Computed values

When O3 Sr1 Tc1(100) surface (C2/m, monoclinic) (film 6.1 angstroms in thickness) is calculated with SOGGA, the ionization potential is 3.07 eV.